Simulation summary

* amorphous gallium zinc oxide (Ga:Zn = 1:1 in atomic ratio) with interstitial hydrogen, 162-atom supercell, sample 3: HSE06 + transition-state theory with r2SCAN prefactors (remark: a learned potential made the glass; the activation energy is too high, to judge by measurements; the highest saddle's energy is only estimated) effective activation energy of defect diffusion, charge state +1, 100 to 400 °C 1.33 eV, log₁₀(D₀ / cm² s⁻¹) for charge state +1, 100–400 °C -0.3
* amorphous InGaZnO_x (In/Ga/Zn molar ratio 3/1/1), Ga atom (neighbours O at 1.83, 1.85, 1.88 and 1.93 Å; nearest metal In at 2.96 Å), sample 1, generated by quenching, no defect introduced: HSE06 ΔSCF on r2SCAN geometries (remark: not checked against measurements; a learned potential made the glass) XPS chemical shift ΔEb of the Ga 2p level relative to its mean in the defect-free film -0.09 eV
* amorphous In-Ga-Zn oxide (In:Ga:Zn = 1:2:1), O atom (bonded to 3 Ga; 3.21 Å from the defect) at an O vacancy (charge 0; the missing O was bonded to 1 In, 2 Ga and 1 Zn; nearest metals In at 1.4 Å, Ga at 1.8 Å, Zn at 2.5 Å, Ga at 2.5 Å and Ga at 3.5 Å): LAK on r2SCAN geometries (remark: such values missed their lab check; a learned potential made the glass) ¹⁷O quadrupole coupling constant (C_Q) 4.85 MHz
* amorphous InGaZnO_x (In/Ga/Zn molar ratio 10/1/1), In atom (with a share of the trapped electrons; neighbours O at 2.03, 2.15, 2.16 and 2.29 Å; nearest metal In at 3.01 Å; 1.93 Å from the defect) at an O vacancy (charge 0; the missing O was bonded to 4 In; nearest metals In at 1.9 Å, In at 2.1 Å, In at 2.3 Å, In at 2.3 Å and In at 3.4 Å): HSE06 on r2SCAN geometries (remark: such values missed their lab check, which had only other elements; a learned potential made the glass) C_Q (e²qQ/h) of ¹¹⁵In -173 MHz, asymmetry parameter η of the electric field gradient tensor 0.59
* cleavage of the Ga–As bond by H2SO4 in water for the Ga(OH)2(H2O)-AsH2 cluster model of GaAs, reactants plus 3 explicit H2O, preformed etchant complex conc. 1 M, incoming group attaches to the metal first: B3LYP-D4/C-PCM (remark: this method missed its lab check; the metal has fewer neighbors than in many solids, so may react far more easily than its film; the metal may hold too few waters; ωB97M-V's barriers on metals are below measured ones) free-energy increase ΔG at 25 °C between the two states identified by ωB97M-V as setting the barrier 73.1 kJ/mol
* freestanding (110)-oriented cubic Fm-3m ZrO2 thin film with a thickness of 8 cation layers, with 2 adsorbed H2O per face in a 36 Å² surface unit cell: PBEsol on r2SCAN+rVV10 geometries (remark: the same calculation in r2SCAN+rVV10 missed its lab check; the film left that phase as it relaxed, and what it became depends on the search; rough, as the bare film leaves this phase) integral adsorption energy per H2O, starting from the uncovered film (negative for exothermic uptake) -1.637 eV
* gaseous HfCl2(NCO), name: dichloro(isocyanato)hafnium: ωB97M-V//ωB97X-D3(BJ) (remark: not checked against measurements) adiabatic electron affinity 1.37 eV
* diamond cubic Si, substitutional Zn atom adjacent to a substitutional Zn atom, charge 0, spin 1, about D3d symmetry, nucleus: Zn with 3 Si at 2.38 Å and 1 Zn at 2.80 Å, part of the defect, 2.38 Å from the atom with the most spin, mean of 2 alike: r2SCAN on HSE06 geometries (remark: the ground state is unsure; probably depends on the cell's size) ⁶⁷Zn quadrupolar coupling constant CQ 53.2 MHz, Voronoi spin population of the atom 0.101 electrons
* Σ5 (210)[001] symmetric tilt grain boundary in bcc Ta: DFT-r2SCAN (remark: this method missed its lab check; may include another fault beside the boundary; may depend on the cell's size) excess energy of the grain boundary per unit area 1.432 J/m², interfacial excess volume per unit area 0.26 Å
* AlN(10-10), with one F on each top Al and one H on each top N, after adsorbing 1.1 HF per nm², surface unit cell of 0.93 nm²: RPBE//r2SCAN+rVV10 modification-induced vacuum level shift, measured against the potential deep inside the slab 0.03 eV
* gaseous Hf(OEt), name: ethoxohafnium: r2SCAN-D4//ωB97X-D3(BJ) (remark: not checked against measurements) vertical ionization energy 6.15 eV, adiabatic ionisation energy 6.01 eV
* cluster of 3 Ir atoms on a WSe2 monolayer, lowest-energy structure found, unreacted with the surface: DFT-PBEsol (remark: the same calculation in r2SCAN+rVV10 missed its lab check; rests on an intact structure that is metastable against reacting with the surface) detachment energy of one atom to an isolated adatom 2.41 eV
* amorphous In-Ga-Zn oxide (In:Ga:Zn = 1:1:2), Zn atom (bonded to 3 O; to 4 O without the defect; 1.69 Å from the defect) at an O vacancy (charge 0; the missing O was bonded to 2 In and 2 Zn; nearest metals Zn at 1.7 Å, In at 2.0 Å, In at 2.1 Å, Zn at 2.4 Å and In at 3.2 Å): HSE06 on r2SCAN geometries (remark: such values missed their lab check; a learned potential made the glass) ⁶⁷Zn quadrupolar coupling constant C_Q 26.5 MHz
* CH3NC* → CH2NC* + H* reaction on RhAl(110): non-spin-polarized r2SCAN+rVV10//rev-vdW-DF2 in VASP (remark: the same calculation in rev-vdW-DF2 missed its lab check; these minima needn't be the lowest) forward Eb with the local minimum just ahead of the TS on the path as initial state 1.499 eV, reverse reaction barrier, Eb,rev, from the minimum reached by downhill relaxation from the TS to the product side 0.062 eV
* interstitial H near the SiO2/Si(110) interface, d = 0.2 Å into Si from interface 1, 1-fold Si coordination for q = +1, 1-fold for q = -1: TASK (remark: one site in one model; a metastable level in HSE06; its depth differs with its charge; the same calculation in HSE06 missed its lab check) trap energy ET − EV for the 0/-1 transition, referenced to the Si valence band 0.22 eV
* regular network In-O bond near the interface of a-InGaZnO4 with an a-Al2O3 overlayer, 3.3 Å into the amorphous InGaZnO4 from interface 2, total charge 0, reaction: In-O + H2 → In-H + H-O: r2SCAN+rVV10 (remark: one path at one site in one model; may include a change elsewhere in the stack; not checked against measurements) energy of the reaction-path starting point relative to the neutral site and H2 at infinite separation 0.13 eV, TS energy referenced to the separated reactants, neutral site and gas-phase H2 1.13 eV